Calculated properties

Nb5Co3B10 [#12] by r2SCAN, quasi-harmonic to first order => r2SCAN-calculated average linear thermal expansivity at T = 300 K 5.7 10⁻⁶/K, r²SCAN mean coefficient of linear thermal expansion (CLTE) between 300 and 1000 K 7.3 10⁻⁶/K, r2SCAN Grüneisen parameter γ at 300 K 1.61, α_V B_T (300 K, r²SCAN) 4.92 MPa/K